AlH(dmap) adsorbed on Al/Ni-terminated NiAl(110), dmap: 1-dimethylamino-2-propoxide / rev-vdW-DF2 / closest Al(ads)–Ni(surf) contact: 2.35 Å / shortest Al(adsorbate)–Al(surface) bond length: 2.86 Å / closest O(ads)–Al(surf) contact: 1.93 Å / d_max(C-C) within the adsorbate: 1.53 Å / Al-O bond length of the adsorbed species: 1.86 Å / C-O bond length of the adsorbed species: 1.44 Å